* In-Ga-Zn oxide (amorphous, 1:1:4 metal atomic ratio), Zn atom (bonded to 5 O at 1.97 to 2.41 Å), pristine structure from quench run 6: DFT (r2SCAN) (remark: such values missed their lab check; a learned potential made the glass) ⁶⁷Zn C_Q 16.8 MHz, quadrupolar asymmetry 0.35
* In-Zn-O in the amorphous phase (In:Zn at. ratio 1:5), Zn atom (with a share of the trapped electrons; neighbours O at 1.97, 1.99 and 2.07 Å; nearest metal Zn at 2.51 Å; 1.59 Å from the defect) at an O vacancy (charge 0; the missing O was bonded to 4 Zn; nearest metals Zn at 1.6 Å, Zn at 1.8 Å, Zn at 1.8 Å, Zn at 2.2 Å and Zn at 2.7 Å): LAK on r2SCAN geometries (remark: such values missed their lab check; a learned potential made the glass; it may ionize in a larger cell) ⁶⁷Zn C_Q -21.5 MHz, quadrupolar asymmetry 0.53
* In-Ga-Zn oxide (amorphous, 2:1:3 metal atomic ratio), Zn atom (bonded to 4 O at 2.03 to 2.14 Å), pristine structure from quench run 4: HSE06 on r2SCAN geometries (remark: such values missed their lab check; a learned potential made the glass) ⁶⁷Zn C_Q 22.7 MHz
* amorphous Ga-Zn oxide (Ga:Zn = 1:1), Zn atom (bonded to 4 O; 3.76 Å from the defect) at an O vacancy (charge 0; the missing O was bonded to 1 Ga and 2 Zn; nearest metals Ga at 1.5 Å, Zn at 1.6 Å, Zn at 1.8 Å, Zn at 2.9 Å and Zn at 3.8 Å): LAK on r2SCAN geometries (remark: such values missed their lab check; a learned potential made the glass; the sign means little, as η is near 1) ⁶⁷Zn C_Q -10.6 MHz
* Ga-Zn-O in the amorphous phase (Ga:Zn at. ratio 1:5), Zn atom (with a share of the trapped electrons; neighbours O at 1.97, 1.98 and 2.12 Å; nearest metal Zn at 2.49 Å; 1.86 Å from the defect) at an O vacancy (charge 0; the missing O was bonded to 1 Ga and 3 Zn; nearest metals Zn at 1.4 Å, Zn at 1.8 Å, Zn at 1.9 Å, Ga at 3.0 Å and Zn at 3.4 Å): LAK on r2SCAN geometries (remark: such values missed their lab check; a learned potential made the glass; includes a lasting rearrangement of the glass) ⁶⁷Zn C_Q 18.7 MHz, quadrupolar asymmetry 0.75
* In-Zn-O in the amorphous phase (In:Zn at. ratio 1:3), Zn atom (bonded to 4 O; 3.44 Å from the defect) at an O vacancy holding one H (charge +1; as H on metal; the missing O was bonded to 1 In and 3 Zn; nearest metals Zn at 2.0 Å, Zn at 2.1 Å, In at 2.4 Å, Zn at 2.8 Å and Zn at 3.4 Å): HSE06 on r2SCAN geometries (remark: such values missed their lab check; a learned potential made the glass) ⁶⁷Zn C_Q 10.9 MHz
* Ga-Zn-O in the amorphous phase (Ga:Zn at. ratio 1:2), Zn atom (bonded to 4 O at 1.94 to 2.11 Å), pristine structure from quench run 7: HSE06 on r2SCAN geometries (remark: such values missed their lab check; a learned potential made the glass) ⁶⁷Zn C_Q 31.0 MHz
* In-Ga-Zn oxide (amorphous, 1:4:1 metal atomic ratio), Zn atom (neighbours O at 1.88, 1.93, 2.04 and 2.09 Å; nearest metal Ga at 2.93 Å; 2.67 Å from the defect) at an O vacancy (charge +2; the missing O was bonded to 2 Ga and 1 Zn; nearest metals Ga at 2.0 Å, Ga at 2.3 Å, Ga at 2.6 Å, Zn at 2.7 Å and In at 3.4 Å): HSE06 on r2SCAN geometries (remark: such values missed their lab check; a learned potential made the glass; includes a lasting rearrangement of the glass) ⁶⁷Zn C_Q 27.7 MHz, quadrupolar asymmetry 0.85
* In-Zn-O in the amorphous phase (In:Zn at. ratio 2:1), Zn atom (with a share of the trapped electrons; neighbours O at 2.01, 2.04 and 2.09 Å; nearest metal In at 2.84 Å; 1.75 Å from the defect) at an O vacancy holding one H (charge -1; as H on metal; the missing O was bonded to 2 In and 2 Zn; nearest metals Zn at 1.8 Å, In at 1.8 Å, Zn at 2.3 Å, In at 2.3 Å and Zn at 3.3 Å): LAK on r2SCAN geometries (remark: such values missed their lab check; a learned potential made the glass; the structure isn't a minimum in HSE06; it may ionize in a larger cell; metals trap two of the electrons, and in HSE06 such forms are almost never as stable as charge +1) ⁶⁷Zn C_Q 23.5 MHz, quadrupolar asymmetry 0.61
* a-InGaZnO$_{4}$ obtained at a quenching rate of 3 K ps⁻¹, Zn atom (bonded to 4 O; 2.07 Å from the defect) at an O vacancy (charge +2; the missing O was bonded to 1 Ga and 2 Zn; nearest metals Zn at 2.1 Å, Ga at 2.1 Å, Zn at 2.9 Å, In at 2.9 Å and Ga at 3.1 Å): HSE06 on r2SCAN geometries (remark: such values missed their lab check; a learned potential made the glass; includes a lasting rearrangement of the glass) ⁶⁷Zn C_Q 17.8 MHz
* In-Zn-O in the amorphous phase (In:Zn at. ratio 1:1), Zn atom (bonded to 4 O; 3.28 Å from the defect) at an O vacancy (charge +2; the missing O was bonded to 1 In and 3 Zn; nearest metals In at 1.9 Å, Zn at 2.2 Å, Zn at 2.6 Å, Zn at 3.0 Å and Zn at 3.3 Å): DFT (r2SCAN) (remark: such values missed their lab check; a learned potential made the glass; includes a lasting rearrangement of the glass) ⁶⁷Zn C_Q 16.7 MHz, quadrupolar asymmetry 0.68
* In-Ga-Zn oxide (amorphous, 2:1:2 metal atomic ratio), Zn atom (bonded to 5 O; to 4 O without the defect; 3.80 Å from the defect) at an O vacancy (charge +2; the missing O was bonded to 3 In; nearest metals In at 2.3 Å, In at 2.4 Å, In at 2.5 Å, Zn at 3.2 Å and In at 3.4 Å): DFT (r2SCAN) (remark: such values missed their lab check; a learned potential made the glass; includes a lasting rearrangement of the glass) ⁶⁷Zn C_Q 20.5 MHz, quadrupolar asymmetry 0.41
* In-Ga-Zn oxide (amorphous, 5:1:6 metal atomic ratio), Zn atom (bonded to 4 O at 1.95 to 2.02 Å), pristine structure from quench run 7: HSE06 on r2SCAN geometries (remark: such values missed their lab check; a learned potential made the glass) ⁶⁷Zn C_Q -14.3 MHz
* In-Ga-Zn oxide (amorphous, 1:2:1 metal atomic ratio), Zn atom (bonded to 4 O at 1.91 to 2.18 Å), pristine structure from quench run 8: HSE06 on r2SCAN geometries (remark: such values missed their lab check; a learned potential made the glass) ⁶⁷Zn C_Q 32.5 MHz
* In-Zn-O in the amorphous phase (In:Zn at. ratio 1:2), Zn atom (bonded to 4 O and 1 H; to 4 O without the defect; 1.70 Å from the defect) at an O vacancy holding one H (charge -1; as H on metal; the missing O was bonded to 4 Zn; nearest metals Zn at 1.6 Å, Zn at 1.6 Å, Zn at 1.8 Å, Zn at 2.1 Å and Zn at 3.3 Å): DFT (r2SCAN) (remark: such values missed their lab check; a learned potential made the glass; it may ionize in a larger cell; metals trap two of the electrons, and in HSE06 such forms are almost never as stable as charge +1) ⁶⁷Zn C_Q 20.3 MHz, quadrupolar asymmetry 0.31
* In-Ga-Zn oxide (amorphous, 1:3:6 metal atomic ratio), Zn atom (bonded to 4 O; 3.07 Å from the defect) at an O vacancy holding one H (charge -1; as H on metal; the missing O was bonded to 4 Zn; nearest metals Zn at 1.6 Å, Zn at 1.8 Å, Zn at 1.8 Å, Zn at 2.3 Å and Zn at 3.1 Å): HSE06 on r2SCAN geometries (remark: such values missed their lab check; a learned potential made the glass; metals trap two of the electrons, and in HSE06 such forms are almost never as stable as charge +1) ⁶⁷Zn C_Q 18.5 MHz
* In-Ga-Zn oxide (amorphous, 3:1:1 metal atomic ratio), Zn atom (bonded to 3 O and 1 H; to 4 O without the defect; 1.69 Å from the defect) at an O vacancy with one H 2.2 Å away (charge -1; as H on metal; the missing O was bonded to 2 In and 1 Zn; the metals nearest to the vacant site are In at 1.6 Å, Zn at 1.7 Å, In at 2.4 Å, Ga at 3.3 Å and In at 3.5 Å): LAK on r2SCAN geometries (remark: such values missed their lab check; a learned potential made the glass; it may ionize in a larger cell; metals trap two of the electrons, and in HSE06 such forms are almost never as stable as charge +1; the sign means little, as η is near 1) ⁶⁷Zn C_Q -9.3 MHz
* In-Ga-Zn oxide (amorphous, 3:2:1 metal atomic ratio), Zn atom (bonded to 4 O; 3.76 Å from the defect) at interstitial H (charge -1; as H on metal; nearest metals In at 1.8 Å, In at 1.9 Å, Zn at 3.0 Å, In at 3.2 Å and Ga at 3.2 Å): LAK on r2SCAN geometries (remark: such values missed their lab check; a learned potential made the glass; usually not the lowest form at this charge; includes a lasting rearrangement of the glass) ⁶⁷Zn C_Q 44.1 MHz